First-principles data

| Crystal | Case | Method | Remark | Result |
|---|---|---|---|---|
| Y2O3(111) (bixbyite, clean surface) | surface Y atom (bonded to 5 O, and to Cl of the adsorbate; 1.3 Å below the adsorbate-free surface's top heavy atom; one of 2 alike) beside intact adsorbed MoO2Cl2, adsorbed at a surface density of 0.52 × 10¹⁴ per cm² | PBEsol ΔSCF on r²SCAN+rVV10 geometries | its lab check passed, but had no case like this; partly dissociated, with a bond stretched by over 18%; at best metastable, as a reacted form is lower; less sure for a transition metal in a compound | Y 3d5/2 chemical shift referenced to the substrate's own Y 3d5/2 line 0.21 eV |
| gas-phase reaction Hf(CH3O)(MeCp)2(CH3) + Si(NH2)4 → Hf(CH3O)(MeCp)(CH3)(NH2) + Si(NH2)3(cyclo[C(CH3)CHCHCHCH]) | second reactant: a molecular model of an amino group; surface modeled: silicon nitride | ωB97M-V//ωB97X-D3(BJ) | not checked against measurements; the saddle lies below the separated products; another of the model's groups binds in the highest saddle, which may lie too low | activation enthalpy at 298 K relative to the separated reactants on the singlet surface 119.8 kJ mol⁻¹ |
| molecular O2 at an interstitial site in a-Ga-Zn-O (Ga:Zn atomic ratio 1:1) | - | HISS | a learned potential made the glass; not checked against measurements, and a related check on crystals missed | site-to-site standard deviation of the effective correlation energy U at void-adjacent sites 0.53 eV |
| As2Se3 (amorphous) | reaction As-Se + H2 → As-H + H-Se of one molecule with one As-Se bond, at one 2.46 Å bond picked as typical, with the attacked As bonded to 3 Se, and the leaving Se to 1 Se and 1 As at an angle of 108° to the bond, with the molecule beside it, before it reacts | r²SCAN+rVV10 | a learned potential made the glass | separation between the As under attack and the departing Se 2.45 Å; interatomic distance from the attacked As center to the attacking H of the reacting molecule 3.79 Å; distance between the attacking H of the molecule and the transferred H 0.75 Å; interatomic distance between the departing Se and the migrating H 3.20 Å |
| V_N–F pair near the Si3N4/Al0.25Ga0.75N heterointerface on the polar faces | 1.4 Å inside Al0.25Ga0.75N from interface 1, where its (0001) metal face meets Si3N4 | DFT (r2SCAN) | one site in one model; the same calculation in HSE06 missed its lab check | ε(+2/0) − E_VBM, Al0.25Ga0.75N 2.22 eV |
| cubic In2O3 | Mo_In-V_In complex, 6-fold O-coordinated In site (mean distance 2.18 Å) and 6-fold O-coordinated In site (mean distance 2.19 Å), total magnetic moment 1 μB for q = +1 and 0 μB for q = 0 | HSE06 + one-dimensional multiphonon theory | one charge is never the lowest (negative U); the carrier changes its orbital on the way; other routes probably dominate; such values missed their lab check badly, and real capture can be far faster | direct non-radiative multiphonon capture cross-section for electrons at 300 K, defect initially in charge state +1 8.8e-15 cm²; direct non-radiative multiphonon capture cross-section for electrons at 150 K, defect initially in charge state +1 1e-14 cm²; direct non-radiative multiphonon capture cross-section for electrons at 450 K, defect initially in charge state +1 7.8e-15 cm²; electron trapping coefficient at 300 K via direct multiphonon emission, trap charge state +1 prior to capture 2.2e-07 cm³/s; local Arrhenius activation energy of the electron-capture cross-section σn at about 300 K, trap charge +1 before capture -0.01 eV |
| clean GaAs (110) | reaction SiH4(g) → SiH3* + H* (dissociative adsorption; SiH3 goes to the As atom and H to the Ga atom) at two top atoms that face each other across a trough (bare Ga and bare As), periodic surface cell, 1.35 nm² | HSE06-D3(BJ)//r²SCAN+rVV10 | not checked against measurements | adsorption energy before reaction (negative if bound) -0.47 eV; energy change on going from the separated reactants to the product -0.42 eV |
| amorphous SiO2 with 4.1 OH/nm² | band of the Si-O stretch of OH bonded to Si (mixed with the motion of the slab's own bonds; the lower in wavenumber of 2 such; 4 modes per cell) at the reacting site before the step O-H* + SiMe3(NEt2) → O-SiMe2(NEt2)* + CH4, supercell cross-section 1.5 nm² | DFT-PBEsol | such values missed their lab check in r2SCAN+rVV10; one small patch, and a learned potential made the glass | intensity-weighted mean harmonic frequency 944 cm^-1 |
| Ge(111) whose top-layer Ge atoms each carry one H | etch step (*Ge)3Ge(OCH3) + HCl(g) → (*Ge)2GeCl(OCH3) + *GeH (HCl breaking the Ge-Ge back bond), 1.25 nm^2 surface supercell | r²SCAN+rVV10 | this method missed its lab check on barriers | intrinsic activation energy (relative to the adsorbed reactant) 1.91 eV; transition state energy with respect to the separated reactants 1.46 eV; reverse activation energy 1.31 eV |
| Hf0.5Zr0.5O2:Al,P (6.25 and 6.25 cat%, respectively) in the monoclinic P21/c phase | unstressed, disorder represented by a single Hf14Zr14Al2P2O64 quasirandom cell | DFT-PBEsol | not checked against measurements; a more distorted form of the stress-free monoclinic phase is lower | ΔE vs. Pca2_1 -61.5 meV per formula unit |
| 4H-SiC | complex formed by vanadium replacing Si and the F interstitial, 4H polytype, charge -1, spin 1/2, on the hexagonal site of Si, about Cs symmetry, nucleus: Si with 4 C at 1.89 to 1.91 Å, 3.11 Å from the atom with the most spin, mean of 2 alike | hybrid DFT (HSE06) | a mean over unlike nuclei or directions | Voronoi atomic spin population ρ 0.004 electrons; Ns↑ − Ns↓ in the atom's PAW sphere 0.001 electrons; p-orbital spin population in the atom's PAW sphere 0.002 electrons |
| Ag at the Σ5 (310)[001] symmetric tilt grain boundary in bcc W | solute coverage of 1.26 nm⁻² | DFT-PBEsol | the same calculation in r2SCAN missed its lab check | ΔE_seg of the lowest-energy segregation site vs. the most stable bulk W site (negative = favourable) -0.84 eV |
| In-Ga-O in the amorphous phase (In:Ga at. ratio 1:5) | O atom (bonded to 1 In and 2 Ga at 1.82 to 2.21 Å) (the 2nd highest in coupling of 3 such), defect-free, melt-quenched sample 6 | HSE06 on r²SCAN geometries | such values missed their lab check; a learned potential made the glass | C_Q(¹⁷O) 6.18 MHz |
| bare β-Ga2O3(010) | N atom (in C6H16NSi; bonded to 2 C and Si, and to Ga of the surface) of reacted SiH3(NiPr2) (split into C6H16NSi (on Ga and O) and H (on Ga)), coverage 0.73 per nm² | r²SCAN ΔSCF on r²SCAN+rVV10 geometries | not checked against measurements; the surface is metastable, as it has a lower form; other products may be lower | chemical shift of the nitrogen 1s binding energy relative to nitrogen bound to 2 C and Si in SiH3(NiPr2) vapour 0.83 eV; initial-state contribution to the N 1s core-level shift relative to N bonded to 2 C and Si in gaseous SiH3(NiPr2) 2.50 eV; final-state effect on the nitrogen 1s binding-energy shift relative to nitrogen bonded to 2 C and Si in gas-phase SiH3(NiPr2) -1.67 eV |
| Ti(C6H6)2(ads) → Ti(C6H6)(ads) + C6H6(ads) on Si-terminated TiSi2(111) (C54 phase) precovered with 8.8×10¹⁴ Cl atoms/cm² | cell cross-section 1.82 nm^2 | optB88-vdW//rev-vdW-DF2 | the same calculation in rev-vdW-DF2 missed its lab check on clean surfaces' barriers; the layer has a lower arrangement that the search missed; the barrier may be far too high, as the path may not begin at the reactant's lowest pose; the surface itself rearranges; the layer rearranges into a higher form than its reference, and a lower one may exist; may include a further rebuilding of the surface; DFT didn't follow the whole path; it binds differently on the clean surface; the clean surface's value is doubtful | transition-state energy relative to that on the clean surface, both referenced to the gas phase -1.05 eV |
| (0001) surface of GaN with an Cl : top-Ga ratio of 3 : 4 | etch step *GaCl2 + *N + HF(g) + H2O(g) → *GaCl2-F + *N-H + H2O(g), where F is shared with Ga (HF splitting its H-F bond over GaCl2 and N, with H2O as the proton's relay), 1.05 nm^2 surface supercell | r²SCAN+rVV10 | not checked against measurements; a higher saddle may lie on the way; other bonds change too; the polar slab has an unscreened field; the product isn't quite the equation's; the saddle covers only a later part of the step; the saddle covers only part of the step | reverse barrier from the adsorbed products 1.31 eV |